Computed values

Within DFT (r2SCAN), K$_2$PaIrO$_6$ in Fm$\bar{3}$m, No. 225 is found to have a total magnetic moment per atom of 0.00 μB/atom. Within DFT (r2SCAN), Sr2ZnRhO6 in P21/c is found to have a total magnetic moment per atom of 0.00 μB/atom. Within DFT (r2SCAN), Ti$_{20}$Se$_{19}$ in P1, No. 1 is found to have a total magnetic moment per atom of 0.04 μB/atom. Within r2SCAN+U, Tl2UI2Br4 in C2/m is found to have a total magnetic moment per atom of 0.22 μB/atom. Within DFT (r2SCAN), BaCe$_2$MnS$_5$ in I4/mcm, No. 140 is found to have a total magnetic moment per atom of 0.22 μB/atom. Within DFT (r2SCAN), Ni$_{15}$AlGe$_4$ in P4/mmm, No. 123 is found to have a total magnetic moment per atom of 0.09 μB/atom. Within r2SCAN+U, MnSeO$_4$·H$_2$O in C2/c, No. 15 is found to have a total magnetic moment per atom of 0.00 μB/atom. K$_3$CeSc$_2$S$_6$ in C2/m, No. 12 was studied in DFT (r2SCAN), where its total magnetic moment per atom equals 0.08 μB/atom. Cu2CoSiS4 in Pmn21 was studied in DFT (r2SCAN), where its total magnetic moment per atom equals 0.00 μB/atom. Within DFT (r2SCAN), FeGeAsO in Pmc2$_1$, No. 26 is found to have a total magnetic moment per atom of 0.00 μB/atom. Li$_3$Ce$_2$MnSe$_6$ in C2/m, No. 12 was studied in DFT (r2SCAN), where its total magnetic moment per atom equals 0.50 μB/atom. Experiment gives YCo (amorphous) a saturation moment per atom of 0.3 μB (film, 4.2 K). Within DFT (r2SCAN), YCo in Pnma is found to have a total magnetic moment per atom of 0.00 μB/atom. Within r2SCAN+rVV10, V$_2$Te$_3$ in C2/m, No. 12 is found to have a total magnetic moment per atom of 0.00 μB/atom. Within DFT (r2SCAN), RhPt7Bi2Sb2 in I4/mmm is found to have a total magnetic moment per atom of 0.00 μB/atom. Y6Mg9Co2 in Pnnm was studied in DFT (r2SCAN), where its total magnetic moment per atom equals 0.00 μB/atom. Rb4TlNp3Se8 in R-3m was studied in r2SCAN+rVV10, where its total magnetic moment per atom equals 0.00 μB/atom. Within DFT (r2SCAN), Co$_2$InGa in P4/mmm, No. 123 is found to have a total magnetic moment per atom of 0.00 μB/atom. Within DFT (r2SCAN), Sr$_2$AgNpS$_5$ in Cmc2$_1$, No. 36 is found to have a total magnetic moment per atom of 0.00 μB/atom. Within r2SCAN+U, AlCrV$_2$O$_6$ in R3, No. 146 is found to have a total magnetic moment per atom of 0.10 μB/atom. Ba$_3$Ag$_4$Ga$_2$ in C2/m, No. 12 was studied in DFT (r2SCAN), where its total magnetic moment per atom equals 0.12 μB/atom. Within r2SCAN+U+rVV10, Cu$_3$(TeO$_3$)$_2$Cl$_2$ in C2/m, No. 12 is found to have a total magnetic moment per atom of 0.00 μB/atom. Within DFT (r2SCAN), Mn2Pd9Au in P4/mmm is found to have a total magnetic moment per atom of 0.00 μB/atom. Within DFT (r2SCAN), GdCoGa$_2$ in Cmmm, No. 65 is found to have a total magnetic moment per atom of 0.00 μB/atom. Y2CrIr3 in R-3m was studied in DFT (r2SCAN), where its total magnetic moment per atom equals 0.00 μB/atom. Within DFT (r2SCAN), Sc3MnNi8 in R3m is found to have a total magnetic moment per atom of 0.45 μB/atom. WO(PO$_4$) in Fddd, No. 70 was studied in r2SCAN+U, where its total magnetic moment per atom equals 0.00 μB/atom. Within DFT (r2SCAN), Mn$_3$C$_2$ in R$\bar{3}$c, No. 167 is found to have a total magnetic moment per atom of 1.35 μB/atom. Rb$_2$CuBrCl$_3$ in Aea2, No. 41 was studied in r2SCAN+rVV10, where its total magnetic moment per atom equals 0.00 μB/atom. Within r2SCAN+U, Ra$_2$CrUO$_6$ in Fm$\bar{3}$m, No. 225 is found to have a total magnetic moment per atom of 0.20 μB/atom. Within DFT (r2SCAN), ScMnGa$_2$ in Cmcm, No. 63 is found to have a total magnetic moment per atom of 0.80 μB/atom. Cu$_2$(SeO$_3$)$_2$·H$_2$O in P2$_1$/c, No. 14 was studied in DFT (r2SCAN), where its total magnetic moment per atom equals 0.08 μB/atom. Ti$_2$Se$_3$ in R$\bar{3}$, No. 148 was studied in DFT (r2SCAN), where its total magnetic moment per atom equals 0.16 μB/atom.